Computed values

- reaction Ir(C2H4)2(acac)* → Ir(C2H4)(acac)* + C2H4* on Ir(211) precovered with 5.5 H per nm², 1.82 nm² cell, acac: acetylacetonate: rev-vdW-DF2 (remark: this method missed its lab check on clean surfaces' barriers; DFT didn't follow the whole path; the clean surface's value is doubtful) ΔETS relative to the clean surface (gas-phase reference for both) 1.12 eV
- reaction Rh(C2H4)2(acac)* → Rh(C2H4)(acac)* + C2H4* on Rh(211) precovered with 11.2 H per nm², 1.78 nm² cell, acac: acetylacetonate: rev-vdW-DF2 (remark: this method missed its lab check on clean surfaces' barriers; DFT didn't follow the whole path; it binds differently on the clean surface) ΔETS relative to the clean surface (gas-phase reference for both) 0.62 eV
- reaction SiH₂Cl₂* → SiHCl₂* + H* on Si-terminated tetragonal WSi₂(112) precovered with 4.0 N(CH₃)₂ per nm², 1.24 nm² cell: r2SCAN+rVV10//rev-vdW-DF2 (remark: the same calculation in rev-vdW-DF2 missed its lab check on clean surfaces' barriers; the barrier may be too high, as the path starts above the reactants' lowest state; it binds differently on the clean surface) ΔETS relative to the clean surface (gas-phase reference for both) 0.53 eV
- reaction Mo(CH2CHCH2)Cp(CO)2* + O* → Mo(CH2CHCH2)Cp(CO)* + CO2* on Mo(321) precovered with 10.8 O per nm², 1.67 nm² cell: r2SCAN+rVV10//rev-vdW-DF2 (remark: the same calculation in rev-vdW-DF2 missed its lab check on clean surfaces' barriers; the barrier may be far too high, as the path may not begin at the reactant's lowest pose; the layer rearranges into a higher form than its reference, and a lower one may exist; the clean surface was searched harder than the layer; only an estimate, as no saddle converged; it binds differently on the clean surface; the clean surface's cell may differ in width) ΔETS relative to the clean surface (gas-phase reference for both) 6.05 eV
- reaction (CH3)2NNH2* → N(CH3)2* + NH2* on Ru(0001) precovered with 1.3 dmbd per nm², 1.59 nm² cell, dmbd: 2,3-dimethylbutadiene: r2SCAN+rVV10//rev-vdW-DF2 (remark: the same calculation in rev-vdW-DF2 missed its lab check on clean surfaces' barriers; the clean surface's cell may differ in width) ΔETS relative to the clean surface (gas-phase reference for both) 0.35 eV
- dissociation of adsorbed SiH₃CH₃ into adsorbed SiH₂CH₃ and adsorbed H on Ni-terminated δ-Ni₂Si(100), axes ordered b < a < c, at a CH₃ precoverage of 7.6 nm⁻², 1.05 nm² cell: r2SCAN+rVV10//rev-vdW-DF2 (remark: the same calculation in rev-vdW-DF2 missed its lab check on clean surfaces' barriers; the layer rearranges into a higher form than its reference, and a lower one may exist; the search may have missed a lower arrangement of the layer; getting through the layer probably has a higher barrier; it binds differently on the clean surface) ΔETS relative to the clean surface (gas-phase reference for both) 1.95 eV
- transfer of one iodine atom from ScI₃* to the surface, leaving ScI₂*, on Al₃Sc(111) (Al/Sc-terminated, 3.4 preadsorbed CH₃CH(CH₂)CH₃/nm²), 1.16 nm² cell: r2SCAN+rVV10//rev-vdW-DF2 (remark: the same calculation in rev-vdW-DF2 missed its lab check on clean surfaces' barriers; the barrier may be too high, as the path starts above the reactants' lowest state; the saddle has no imaginary mode on a rigid slab; the layer rearranges into a higher form than its reference, and a lower one may exist) ΔETS relative to the clean surface (gas-phase reference for both) 2.07 eV
- reaction Ni(CH2CHCH2)(Cp)* → Ni(cyclo[CCHCHCHCH])(CH2CHCH2)* + H* on Ni/Si-terminated NiSi(111) precovered with 1.9 (Cp) per nm², 1.54 nm² cell: RPBE//rev-vdW-DF2 (remark: the clean surface's cell may differ in width; it binds differently on the clean surface) ΔETS relative to the clean surface (gas-phase reference for both) 0.46 eV
- reaction Al(N(CH3)2)3* → Al(N(CH3)2)2* + N(CH3)2* on Al/Ni-terminated NiAl(110) precovered with 2.4 dmap per nm², 1.64 nm² cell, dmap: 1-dimethylamino-2-propoxide: RPBE//rev-vdW-DF2 (remark: the layer has a lower arrangement that the search missed; the surface itself rearranges; the layer rearranges into a higher form than its reference, and a lower one may exist) ΔETS relative to the clean surface (gas-phase reference for both) 2.30 eV
- TaBr₅* dissociation into TaBr₄* and Br* on Si-terminated TaSi₂(101̄2) with 7.9 preadsorbed Cl atoms per nm², 1.53 nm² cell: rev-vdW-DF2 (remark: this method missed its lab check on clean surfaces' barriers; the surface itself rearranges; counts from the reactant's rearranged layer; the top may be too high, as its layer is in a higher form than the reactant's; may include a further rebuilding of the surface; the clean surface was searched harder than the layer; it binds differently on the clean surface) ΔETS relative to the clean surface (gas-phase reference for both) 2.69 eV
- reaction SiCl₄* → SiCl₃* + Cl* on Si-terminated PtSi(011) (axes b < a < c) precovered with 10.1 Pt per nm², 1.58 nm² cell: rev-vdW-DF2 (remark: this method missed its lab check on clean surfaces' barriers; it binds differently on the clean surface) ΔETS relative to the clean surface (gas-phase reference for both) -0.51 eV
- the reaction AlH(CH3)2* → AlH(CH3)* + CH3* on Al-terminated Al3Ti(110) precovered with 3.6 CH3CH(CH3)O per nm², 1.4 nm² cell: optB88-vdW//rev-vdW-DF2 (remark: the same calculation in rev-vdW-DF2 missed its lab check on clean surfaces' barriers; the layer rearranges into a higher form than its reference, and a lower one may exist; only an estimate, as no saddle converged; the clean surface's value is doubtful) ΔETS relative to the clean surface (gas-phase reference for both) 0.51 eV
- splitting of adsorbed MoOCl into adsorbed MoO and one chlorine adatom on Si-terminated Mo₃Si(110) with silicon predeposited at an areal density of 14.8 atoms/nm², 1.35 nm² cell: rev-vdW-DF2 (remark: this method missed its lab check on clean surfaces' barriers; the layer has a lower arrangement that the search missed; the surface itself rearranges) ΔETS relative to the clean surface (gas-phase reference for both) -0.36 eV
- reaction Ru(C6H6)(chd)* → Ru(chd)* + C6H6* on Al-terminated RuAl(100) precovered with 4.3 C2H5 per nm², 1.61 nm² cell, chd: 1,3-cyclohexadiene: RPBE//rev-vdW-DF2 (remark: the barrier may be too high, as the path starts above the reactants' lowest state; the saddle has no imaginary mode on a rigid slab; the clean surface's value is doubtful) ΔETS relative to the clean surface (gas-phase reference for both) 2.18 eV
- CO₂* → CO* + O* elementary reaction on Si-terminated NiSi₂ ((111) facet) with a CO precoverage of 7.8 per nm², 1.15 nm² cell: RPBE//rev-vdW-DF2 (remark: the layer has a lower arrangement that the search missed; the barrier may be too high, as the path starts above the reactants' lowest state; the surface itself rearranges; the layer rearranges into a higher form than its reference, and a lower one may exist; the layer is metastable) ΔETS relative to the clean surface (gas-phase reference for both) 1.74 eV
- reaction Ti(N(CH3)2)2Cl2* → Ti(N(CH3)2)2Cl* + Cl* on Al-terminated γ-TiAl(110) precovered with 3.7 CH3CH(CH2)CH3 per nm², 1.37 nm² cell: optB88-vdW//rev-vdW-DF2 (remark: the same calculation in rev-vdW-DF2 missed its lab check on clean surfaces' barriers; the surface itself rearranges; the layer rearranges into a higher form than its reference, and a lower one may exist; may include a further rebuilding of the surface; getting through the layer probably has a higher barrier; it binds differently on the clean surface) ΔETS relative to the clean surface (gas-phase reference for both) 2.82 eV
- Nb(CH₃)₃Cl₂* dissociation into Nb(CH₃)₃Cl* and Cl* on Si-terminated NbSi₂(101̄2) with 5.2 preadsorbed I atoms per nm², 1.53 nm² cell: rev-vdW-DF2 (remark: this method missed its lab check on clean surfaces' barriers; the surface itself rearranges; the layer rearranges into a higher form than its reference, and a lower one may exist; it binds differently on the clean surface) ΔETS relative to the clean surface (gas-phase reference for both) 2.63 eV
- reaction MoO₂Br₂* → MoO₂Br* + Br* on Si-terminated tetragonal MoSi₂(112) precovered with 4.0 N(CH₃)₂ per nm², 1.24 nm² cell: RPBE//rev-vdW-DF2 (remark: the saddle has no imaginary mode on a rigid slab; the surface itself rearranges) ΔETS relative to the clean surface (gas-phase reference for both) 1.79 eV
- the reaction SiH2I2* → SiHI2* + H* on Si-terminated IrSi(011) (axes b < a < c) precovered with 8.9 Cl per nm², 1.57 nm² cell: rev-vdW-DF2 (remark: this method missed its lab check on clean surfaces' barriers; only an estimate, as no saddle converged; it binds differently on the clean surface) ΔETS relative to the clean surface (gas-phase reference for both) 1.22 eV
- Ta(CH₃)₃Cl₂* → Ta(CH₃)₃Cl* + Cl* on the Al-terminated Al₃Ta(110) surface with 7.2 CH₃/nm² preadsorbed, 1.4 nm² cell: r2SCAN+rVV10//rev-vdW-DF2 (remark: the same calculation in rev-vdW-DF2 missed its lab check on clean surfaces' barriers; the layer has a lower arrangement that the search missed; only an estimate, as no saddle converged; it binds differently on the clean surface) ΔETS relative to the clean surface (gas-phase reference for both) 1.35 eV